orthorhombic RhGeO4 (Cmmm, no. 65); PBEsol; lowest optical phonon at the zone centre (negative if imaginary) 127.9 cm⁻¹
monoclinic CoMnS3 (P21/m, no. 11); PET-OMat-S (machine-learned potential); lowest optical phonon at the zone centre (negative if imaginary) 110.0 cm⁻¹